Computed values

Compound  Symmetry  Case  Theory  Remark  Result
aluminium thiophosphate  I-4  +1.5% biaxial strain in the (001) plane, other dimensions held  r2SCAN meta-GGA  -  strain energy per atom 1.379 meV/atom; avg. in-plane stress (+ = tension) 0.723 GPa
RbAg2AuS2  C2/m  -1.6% biaxial strain in the (010) plane  optB88-vdW  doubtful: it relaxed to a cell whose proportions differ from the given one's by over 8%  strain energy per atom 1.269 meV/atom; avg. in-plane stress (+ = tension) -0.458 GPa
Nb4B2SnTe  P-6m2  +2.4% uniaxial strain along [11-20]  MACE-MPA-0 (machine-learned potential)  -  strain energy per atom 4.933 meV/atom; uniaxial stress σ (positive in tension) 3.878 GPa
LiY2AuO2Te2  P-4m2  +1.6% uniaxial strain along [100]  DFT (PBEsol)  -  strain energy per atom 1.717 meV/atom; uniaxial stress σ (positive in tension) 1.784 GPa
Cd3Zn3S2Se4  P3m1  -1.6% uniaxial strain along [1-100]  DFT (PBEsol)  -  strain energy per atom 1.080 meV/atom; uniaxial stress σ (positive in tension) -0.889 GPa
ordered In0.5Ga0.5As0.25P0.5Sb0.25  P2  -2% biaxial strain in the (100) plane  DFT (PBEsol)  -  strain energy per atom 5.913 meV/atom; avg. in-plane stress (+ = tension) -1.925 GPa
Tl2H2I3Br  Fmm2  +0.5% biaxial strain in the (001) plane  DFT-LDA  -  strain energy per atom 0.114 meV/atom; avg. in-plane stress (+ = tension) 0.187 GPa
ordered YSc0.5In0.5N2  P4mm  -2% biaxial strain in the (001) plane  r2SCAN meta-GGA  -  strain energy per atom 11.90 meV/atom; avg. in-plane stress (+ = tension) -6.957 GPa